First-principles data

[optB88-vdW//r2SCAN+rVV10] bare Cu(111) surface, reaction MoO2Cl2 → MoO2Cl* + Cl* at a full inhibitor layer of acetic acid (bound by AcOH → C2H3O2* + ½ H2; 6.7 per nm²), less one molecule per cell,, 1.48 nm² supercell (remark: not checked against measurements; the inhibitors move aside, over an unknown barrier): final-state energy with products adsorbed, relative to reactants at infinite separation = -0.95 eV